Simulation summary

compound  system  method  remark  E<sub>removal</sub> (easiest site found, any ligands from the surface) [eV]
rearranged OH-terminated amorphous InGaZnO<sub>4</sub> with 3.4 OH/nm² replaced by F  removal of one surface atom as GaF3(g), periodic surface cell, 1.16 nm² in area  r²SCAN+rVV10  not checked against measurements; an upper bound; one patch of a glass that a learned potential made  6.82
Cl-substituted rutile SnO<sub>2</sub>(110) (initially bare, 7.0 O/nm² replaced, 2 Cl per O)  removal of one surface atom as SnCl4(g), periodic surface cell, 1.29 nm² in area  HSE06//r²SCAN+rVV10  not checked against measurements; a rebuilt layer, which a real surface needn't reach; an upper bound; sensitive to the slab's thickness  -0.56
Mo(100) slab, initially bare, with F surface coverage of 30.3 atoms per square nanometre  removal of one surface atom as MoF2(g), periodic surface cell, 0.79 nm² in area  RPBE//r²SCAN+rVV10  not checked against measurements; a rebuilt layer, which a real surface needn't reach; an upper bound; its electronic state is in doubt; r2SCAN+rVV10's magnetism here may be an artefact  2.89
initially bare Pt(111), after adsorbing 11.2 O per nm²  removal of one surface atom as PtO2(g), 0.80 nm² cell  r²SCAN+rVV10  not checked against measurements; a rebuilt layer, which a real surface needn't reach; an upper bound  3.87
initially bare Al(110), after adsorbing 6.7 F per nm²  removal of one surface atom as AlF3(g), 0.90 nm² cell  r²SCAN+rVV10  not checked against measurements; a rebuilt layer, which a real surface needn't reach; an upper bound  2.74
4H-SiC(0001), with one H on each top Si atom, after adsorbing 1.0 O per nm²  removal of one surface atom as Si(g), 0.98 nm² cell  RPBE//r²SCAN+rVV10  not checked against measurements; an upper bound; on the hexagonally stacked one of this polytype's two terraces  10.74
initially bare Ru(10-10), after adsorbing 17.4 O per nm²  removal of one surface atom as RuO4(g), 0.92 nm² cell  RPBE//r²SCAN+rVV10  not checked against measurements; a rebuilt layer, which a real surface needn't reach; an upper bound; r2SCAN+rVV10's magnetism here may be an artefact  2.99
initially bare Cu(100), after adsorbing 23.7 H per nm²  removal of one surface atom as CuH(g), 1.01 nm² cell  RPBE//r²SCAN+rVV10  not checked against measurements; a rebuilt layer, which a real surface needn't reach; an upper bound  2.16
initially bare Si0.5Ge0.5(100), with buckled dimers (p(2×2)), after adsorbing 13.1 F per nm²  removal of one surface atom as SiF3(g), 1.23 nm² cell  r²SCAN+rVV10  not checked against measurements; a rebuilt layer, which a real surface needn't reach; an upper bound; one random arrangement of the alloy  2.87
hydroxylated monoclinic ZrO<sub>2</sub>(-111) with 4.5 μ-OH per nm², after adsorbing 4.5 HCl/nm²  removal of one surface atom as H2O(g), periodic surface cell, 1.33 nm² in area  RPBE//r²SCAN+rVV10  not checked against measurements; a rebuilt layer, which a real surface needn't reach; an upper bound  0.50
bare HfO<sub>2</sub>(001) (monoclinic, rearranged, 8.5 O replaced per nm², 2 F added per O removed)  removal of one surface atom as HfF4(g), periodic surface cell, 1.05 nm² in area  rev-vdW-DF2//r²SCAN+rVV10  not checked against measurements; a rebuilt layer, which a real surface needn't reach; an upper bound  2.74
initially bare amorphous Al2O3, after adsorbing 9.9 HF per nm²  removal of one surface atom as H2O(g), 1.11 nm² cell  r²SCAN+rVV10  not checked against measurements; a rebuilt layer, which a real surface needn't reach; an upper bound; one patch of a glass that a learned potential made; the slab may be too thin  1.02
germanium (100) surface, initially bare with p(2×2) buckled dimers, after adsorption of 6.3 × 10¹⁴ HBr molecules/cm²  removal of one surface atom as GeBr4(g), periodic surface cell, 1.28 nm² in area  r²SCAN+rVV10  not checked against measurements; a rebuilt layer, which a real surface needn't reach; an upper bound  3.74
hydroxylated wurtzite ZnO(0001) carrying 5.6 μ-OH per nm², after 1.8 HF per nm² were adsorbed  removal of one surface atom as ZnF2(g), periodic surface cell, 1.08 nm² in area  RPBE//r²SCAN+rVV10  not checked against measurements; a rebuilt layer, which a real surface needn't reach; an upper bound; the polar slab has an unscreened field  3.08
RuAl(110) surface carrying 8.0 adsorbed chlorine atoms per nm², with no adsorbates beforehand  removal of one surface atom as Ru(g), periodic surface cell, 1.00 nm² in area  RPBE//r²SCAN+rVV10  not checked against measurements; an upper bound; r2SCAN+rVV10's magnetism here may be an artefact  5.83
initially bare Ag(111), after adsorbing 6.9 Cl per nm²  removal of one surface atom as AgCl(g), 0.86 nm² cell  RPBE//r²SCAN+rVV10  not checked against measurements; an upper bound  0.81